Simulation summary

Ca$_{0.762}$Sr$_{2.238}$SnO [Pm$\bar{3}$m, no. 221], random-alloy phase by HSE06 → calculated energy gap 0.21 eV
BaMo$_{0.7}$Zr$_{0.3}$(PO$_{4}$)$_{2}$ [P$\bar{1}$, no. 2], random-alloy phase by HSE06 → calculated energy gap 2.08 eV